DFT results

When BaYPd2Al4 in Amm2 is calculated with r2SCAN+SOC, the electronic density of states near the Fermi level (within about 0.2 eV) is 0.514 states/eV per atom.

When Zn<sub>2</sub>ScLa in P4/mmm is calculated with r2SCAN+SOC, the electronic density of states near the Fermi level (within about 0.2 eV) is 0.961 states/eV per atom and the average Fermi velocity is 2.895 10⁵ m/s.

When In<sub>2</sub>Cu<sub>2</sub>PtPdZr<sub>2</sub> in P-4m2 is calculated with DFT-r2SCAN, the electronic density of states near the Fermi level (within about 0.2 eV) is 0.388 states/eV per atom.

We ran HSE03+SOC on Ti<sub>3</sub>HfCN<sub>2</sub> in Imm2 and found that its electronic density of states near the Fermi level (within about 0.2 eV) is 0.514 states/eV per atom.

We ran DFT-HSE06 on W<sub>6</sub>Ti in R-3m and found that its electronic density of states near the Fermi level (within about 0.2 eV) is 0.328 states/eV per atom, its Hill-averaged shear modulus G<sub>H</sub> is 124.2 GPa, its isotropic Young's modulus in the Voigt–Reuss–Hill (VRH) scheme is 326.5 GPa, its elastic modulus C<sub>11</sub> is 462.1 GPa, its elastic modulus C<sub>12</sub> is 205.6 GPa and its elastic modulus C<sub>13</sub> is 222.1 GPa.

When AlB2 in P6/mmm (+2.4% uniaxial strain along [11-20]) is calculated with DFT-HSE06, the electronic density of states near the Fermi level (within about 0.2 eV) is 0.107 states/eV per atom, the energy relative to the unstrained structure is 8.008 meV per atom and the uniaxial stress (tension positive) is 12.53 GPa.

When PtNiCuAl3 in P3m1 is calculated with r2SCAN+rVV10, the electronic density of states near the Fermi level (within about 0.2 eV) is 0.236 states/eV per atom.

When L21 SnFe<sub>2</sub>Ti is calculated with WC, the electronic density of states near the Fermi level (within about 0.2 eV) is 0.259 states/eV per atom and the average Fermi velocity is 1.508 10⁵ m/s.

We ran r2SCAN+rVV10 on GaAu<sub>2</sub>Y<sub>2</sub> in Cmmm and found that its electronic density of states near the Fermi level (within about 0.2 eV) is 0.510 states/eV per atom.

We ran DFT-r2SCAN on Sn<sub>4</sub>Ni in I4/mmm (biaxially strained by +1.2% in the (001) plane) and found that its electronic density of states near the Fermi level (within about 0.2 eV) is 0.478 states/eV per atom, its energy relative to the unstrained structure is 3.246 meV per atom and its average in-plane stress (σ<sub>xx</sub> + σ<sub>yy</sub>)/2 (tensile > 0) is 1.673 GPa.

We ran DFT-r2SCAN on Ni<sub>3</sub>Ca<sub>2</sub>As in R-3m (fixed Ca<sub>2</sub>Rh<sub>3</sub>As cell) and found that its electronic density of states near the Fermi level (within about 0.2 eV) is 0.619 states/eV per atom.

We ran DFT (LDA) on Sn<sub>2</sub>CdAs<sub>2</sub> in R-3m (applied [11-20]–[1-100] shear of +1.5%) and found that its electronic density of states near the Fermi level (within about 0.2 eV) is 0.276 states/eV per atom, its energy relative to the unstrained structure is 0.554 meV per atom and its shear stress τ is 0.502 GPa.

Measurements on GaFe3 (Fm-3m) find an ordered moment of 2.18 μB (for Fe, 298 K, site D). When D03 GaFe<sub>3</sub> in Fm-3m is calculated with HISS, the electronic density of states near the Fermi level (within about 0.2 eV) is 0.243 states/eV per atom, the spin polarization ratio near the Fermi energy is -16.65 % and the largest local spin magnetic moment μ<sub>spin</sub> is 3.296 μB.

We ran TM on Ti4GaO2S in P-6m2 and found that its electronic density of states near the Fermi level (within about 0.2 eV) is 0.675 states/eV per atom.

When Ga<sub>3</sub>PdIr<sub>2</sub> in P4/mmm is calculated with DFT-HSE06, the electronic density of states near the Fermi level (within about 0.2 eV) is 0.191 states/eV per atom.

When BeP in C2/m is calculated with DFT-r2SCAN, the electronic density of states near the Fermi level (within about 0.2 eV) is 0.128 states/eV per atom.